Simulation summary

DFT-PBE run on Ba2HfZrO6 [Fm-3m, No. 225], under uniaxial strain of +3% in the [110] direction finished: mh* (harmonic average over directions) = 1.257 m_0, strain energy Es = 9.272 meV per atom, tension-positive uniaxial stress = 6.727 GPa
vdW-DF run on WMoSe4 [P-6m2], -0.8% biaxial strain in the (0001) plane finished: mh* (harmonic average over directions) = 0.925 m_0
DFT-r2SCAN run on cubic Cs3Sb finished: mh* (harmonic average over directions) = 0.823 m_0
rev-vdW-DF2 run on Sn4S3Se [Imm2, No. 44], using the Pb4S3Se cell parameters finished: mh* (harmonic average over directions) = 0.159 m_0
DFT-PBEsol run on Sr2HfTiO6 [P4/mmm, No. 123], at 20 GPa (remark: doubtful) finished: mh* (harmonic average over directions) = 1.146 m_0
rev-vdW-DF2 run on Mg4GeSiO8 [P3m1, No. 156], +1.6% [0001] uniaxial strain, lateral dimensions fixed finished: mh* (harmonic average over directions) = 2.900 m_0
PBE+D3 run on α-LiAlO2 [R-3m, No. 166], at 12 GPa finished: mh* (harmonic average over directions) = 1.633 m_0
DFT-PBEsol run on Sc3InAl2N6 [C2, No. 5], under uniaxial strain of -1% in the [001] direction finished: mh* (harmonic average over directions) = 0.530 m_0, strain energy Es = 1.322 meV per atom, tension-positive uniaxial stress = -3.894 GPa
mBJ run on Ba2ZrSnO6 [P4/mmm, No. 123] finished: mh* (harmonic average over directions) = 1.775 m_0
DFT-r2SCAN run on Mg7PbSe6Te2 [Amm2, No. 38] finished: mh* (harmonic average over directions) = 1.958 m_0
WC run on ScCu3In2O6 [C2/m, No. 12], +1.6% (001) biaxial strain, out-of-plane dimension fixed (remark: doubtful) finished: mh* (harmonic average over directions) = 2.950 m_0
DFT-PBE run on InGa3O6 [R3, No. 146] finished: mh* (harmonic average over directions) = 1.558 m_0